DFT results

LC-ωPBE-D3(BJ)/SMD//B3LYP-D4 gives Ge–Si bond cleavage in GeH(SiH₃)₂-SiH₃ (a cluster model of SiGe) by OH⁻ in aqueous solution (3 more waters included explicitly, 1 mol dm⁻³ etchant, proceeds directly with no adduct) (remark: this method missed its lab check; the change with temperature is unreliable; ωB97M-V's barriers for Ge and SiGe are far above those from measured etch rates) a log10 of the pseudo-first-order Eyring rate constant per bond in s⁻¹ at 80 °C and 1 mol/L etchant of -9.3. r2SCAN-D4/SMD//B3LYP-D4 gives the aqueous cleavage of the Zn-O bond of Zn(OH)(H2O)2-OSn(OH)3 (a cluster model of an oxide of In, Ga, Zn or Sn, such as IGZO or ITO) by oxalic acid (3 additional explicit water molecules, 1 M etchant, pathway in which the metal first binds the incoming group) (remark: this method missed its lab check; the change with temperature is unreliable; the vibrations don't confirm a saddle; the metal has fewer neighbors than in many solids, so may react far more easily than its film; the metal may hold too few waters; ωB97M-V's barriers on metals are below measured ones; forms with a further bridge, which can be much lower, were left out) a log10 of the pseudo-first-order Eyring rate constant per bond in s⁻¹ at 80 °C and 1 mol/L etchant of 5.6. r2SCAN-D4/SMD//B3LYP-D4 gives the Si–Si cleavage step in silicon wet etching by aqueous HF with H₃O⁺ (cluster model SiH(SiH₃)₂-SiH₃) (explicit solvation by 3 extra waters, 1 molar etchant in preassociated form, associative channel) (remark: this method missed its lab check; the change with temperature is unreliable) a common logarithm of the transition-state theory (TST) rate per bond per second with 1 molar pre-associated etchant at 80 °C of -11.1. r2SCAN-D4/SMD//B3LYP-D4 gives the aqueous cleavage of the B-O bond of B(OH)2-OSi(OH)3 (a cluster model of borosilicate glass) by water (helped by ethylenediamine) (associative pathway, 3 additional explicit waters, etchant concentration 1 mol/L) (remark: this method missed its lab check; the change with temperature is unreliable) a log10 of the pseudo-first-order Eyring rate constant per bond in s⁻¹ at 80 °C and 1 mol/L etchant of 6.6. LC-ωPBE-D3(BJ)/SMD//B3LYP-D4 gives ethylenediamine-mediated hydrolysis of the Si–Ge linkage in the SiGe model compound SiH₂(GeH₃)-GeH₃ under aqueous conditions (associative pathway, 3 additional explicit waters, etchant concentration 1 mol/L) (remark: this method missed its lab check; the change with temperature is unreliable; ωB97M-V's barriers for Ge and SiGe are far above those from measured etch rates) a log10 of the pseudo-first-order Eyring rate constant per bond in s⁻¹ at 80 °C and 1 mol/L etchant of 0.6. r2SCAN-D4/SMD//B3LYP-D4 gives the aqueous cleavage of the Ge-S bond of Ge(OH)3-SGeH3 (a cluster model of sulfur-passivated germanium) by water (+3 explicit H2O, pure H2O, associative) (remark: this method missed its lab check; the change with temperature is unreliable) a log10 of the Eyring rate constant per bond (s⁻¹) in pure water at 80 °C of 0.0 and a log10 of the Eyring rate constant per bond (s⁻¹) in pure water at 160 °C of 0.5. r2SCAN-D4/SMD//B3LYP-D4 predicts that the Hf-O bond-breaking step in wet etching of HfO₂ (modeled by the Hf(OH)₂F-OHf(OH)₃ cluster) by liquid water (pure-water hydrolysis, 3 explicit water molecules added) (remark: this method missed its lab check; the change with temperature is unreliable; the metal has fewer neighbors than in many solids, so may react far more easily than its film; the metal may hold too few waters; ωB97M-V's barriers on metals are below measured ones; forms with a further bridge, which can be much lower, were left out) has a log10 of the Eyring rate constant per bond (s⁻¹) in pure water at 80 °C of 5.0 and a log10 of the Eyring rate constant per bond (s⁻¹) in pure water at 160 °C of 6.3. PBE0-D3(BJ)/SMD//B3LYP-D4 predicts that hydrolytic cleavage of the silicon–oxygen bond of the low-k organosilicate model compound Si(CH₃)₂F-OSiH₃ by H₃O⁺ in aqueous acid (associative pathway, 3 additional explicit waters, etchant concentration 1 mol/L) (remark: this method missed its lab check; the change with temperature is unreliable; probably too high, as the hydronium must stay beside the bond) has a log10 of the pseudo-first-order Eyring rate constant per bond in s⁻¹ at 80 °C and 1 mol/L etchant of -3.4 and a log10 of the pseudo-first-order Eyring rate constant per bond in s⁻¹ at 160 °C and 1 mol/L etchant of -2.2.